With HSE06-D3(BJ)//r2SCAN+rVV10, we obtain for the reaction [C4H9O3P]H* + HfCl4 → [C4H9O3P]HfCl3* + HCl at a full inhibitor layer of butylphosphonic acid (bound by BuPO3H2 + OH* → PC4H10O3* + H2O; 3.4 per nm²) on a-SiO₂ slab with 4.1 surface OH per nm² (1.45 nm² cell) (remark: not checked against measurements; an unconfirmed saddle; one patch of a glass that a learned potential made; the slab has a lower form) an E_TS relative to the separated reactants of -1.09 eV and a barrier height measured from the adsorbed state of 0.93 eV.